bare Mo(110), reaction MoCl5 → MoCl4* + Cl*, 1.12 nm² cell by optB88-vdW//r2SCAN+rVV10 (remark: not checked against measurements) => ΔEr for forming the adsorbed products from the non-interacting reactants -6.85 eV
Ru(PF3)2* fragmentation step giving Ru(PF3)* + PF3* on an Ru(0001) slab by optB88-vdW//rev-vdW-DF2 (remark: this method puts whole depositions too far uphill; a bond is so stretched that an adsorbate may be little more than its pieces; a ligand is bound by another atom than usual) => ΔrE for separately adsorbed species -0.58 eV
amorphous SiO2 film surface with an areal OH density of 4.1/nm², reaction [CO2]H* + RuO4 → [CO2]ORuO2(OH)* at a full inhibitor layer of HCOOH (bound by HCOOH + OH* → CHO2* + H2O; 4.1 per nm²), A = 1.45 nm² per cell by ωB97M-V//r2SCAN+rVV10 (remark: not checked against measurements; one patch of a glass that a learned potential made; the slab has a lower form) => ΔEr for forming the adsorbed products from the non-interacting reactants -3.65 eV
CH3CH2C* → CH3CHC* + H* on N/Ti-terminated TiN(100) by RPBE//rev-vdW-DF2 (remark: not checked against measurements) => ΔrE for separately adsorbed species 0.46 eV
otherwise H-saturated Si(001)(2×1) containing rebonded SB steps, reaction C2H2(g) → C2H2* (addition to dangling bonds; one C atom bonds to each site) at the two atoms of the upper terrace's last dimer (bare Si and bare Si), A = 4.73 nm² per surface cell by HSE06-D3(BJ)//r2SCAN+rVV10 with a ωB97M-V cluster correction (remark: not checked against measurements) => reaction energy relative to the separated reactants -3.11 eV
reaction CH2CN* + O* → CHCN* + OH* on the W(110) surface by r2SCAN+rVV10//rev-vdW-DF2 (remark: not checked against measurements) => ΔrE for separately adsorbed species 0.96 eV